Computed values

Compound & Method & Remark & E$_{exch}$, barrier for swapping with a top-layer atom [eV] \\
\hline
single Ru adatom on the Cu_0.75Bi_0.25 top layer of Cu(111) & RPBE & not checked against measurements; the adatom is metastable, as it's lower once it enters or rearranges the surface; functionals disagree on its spin; the added element's arrangement is assumed & 0.795 \\